DFT results

With r2SCAN+U, we obtain for CoIn<sub>2</sub>GeO<sub>6</sub> in R3, no. 146 a K<sub>0</sub> of 172 GPa.
Calculations on Y<sub>6</sub>Pt<sub>2</sub>C in P2<sub>1</sub>/c, no. 14 with DFT-r2SCAN yield a K<sub>0</sub> of 66 GPa.
Calculations on Cu4AuAl in C2/m with DFT-r2SCAN yield a K<sub>0</sub> of 155 GPa.
Calculations on Ag5As in Amm2 with DFT-r2SCAN yield a K<sub>0</sub> of 98 GPa.